Simulation summary

At the level of a mean-field microkinetic model on r2SCAN+rVV10//rev-vdW-DF2 (worse than guessing on published processes), thermal atomic layer deposition of W on W(110) using WOF4 and 1,3-cyclohexadiene (doses: 10 Pa for 2 s then 100 Pa for 10 s, with 5 s purges, chd: 1,3-cyclohexadiene) (remark: this model missed its lab check; saturation is unsure, as dense layers rebuild the surface; no growth of W, with solid C favoured; that may be false, as this functional puts deposition too far uphill) shows a net growth per cycle (GPC) of W at 300 °C of 0.00 atoms/nm².